DFT results

HSE gives Mg20SiAs12 (space group Im-3) a volume of 21 Å³/atom.
r²SCAN+rVV10 predicts that KAgGaAlO4 (space group P21) has a volume of 14 Å³/atom.
r²SCAN+rVV10 predicts that InSnBi (space group I41md) has a volume of 29 Å³/atom.
r²SCAN predicts that BiAuO3 (space group Pbcm) has a volume of 15 Å³/atom.